First-principles data

## In4Ga4S3Se5 in P3m1, neutral Se vacancy (site 1 of 5), 48-atom cell
r2SCAN+D3(BJ) results
computed largest energy gap near the Fermi level: 0.995 eV
computed electronic gap between occupied and empty levels: 0.995 eV

## cubic HgZn3S4 in P-43m, cubic, mercury-site indium, 1 in 4
r2SCAN meta-GGA results
computed largest energy gap near the Fermi level: 1.682 eV
computed electronic gap between occupied and empty levels: 0.000 eV

## In3AlAsSb3 in Amm2, Si substituting for Al, 1 in 4
HSE06 hybrid DFT results
computed largest energy gap near the Fermi level: 0.293 eV
computed electronic gap between occupied and empty levels: 0.000 eV

## NaAlP2Se6, two-dimensional structure
evGW0@r2SCAN results
computed largest energy gap near the Fermi level: 4.319 eV
computed electronic gap between occupied and empty levels: 4.319 eV